Crystal & Space group & Method & Free-carrier plasma energy [eV] \\
\hline
Ba$_{3}$Rh$_{2}$In$_{2}$ & No. 57 & r2SCAN+rVV10, from the optical spectrum & 1.65 \\
Hf2Ni3 & I4/mmm & r2SCAN+rVV10, from the optical spectrum & 3.93 \\
Hf$_{3}$GaN & No. 63 & r2SCAN, from the optical spectrum & 4.10 \\
PrZnSn & No. 194 & r2SCAN, from the optical spectrum & 2.12 \\